Formula & Space group & System & Method & Result & measured \\
\hline
GeBiGa3Te7 & P3m1 & +1.5% biaxial strain in the (0001) plane & r2SCAN+rVV10 & out-of-plane strain normal to (0001) -1.534 % & - \\
ZrO$_{2}$ & Pbcn, #60 & - & r2SCAN & average high-frequency dielectric constant 4.700; n$_{avg}$ (long-wavelength limit, mean over directions) 2.168 & ZrO2 (phase not stated): electronic permittivity 4.84, refractive index 2.2 (mean index) \\